Computed values

monoclinic HfO2 (P21/c), Cu on Hf's site, net spin 1 μB at charge -2 and 0 μB at charge -3 by DD-r2SCAN (remark: the host also self-traps holes; such values missed their lab check) -> emission linewidth at 0 K for hole capture by the -3 charge state 0.53 eV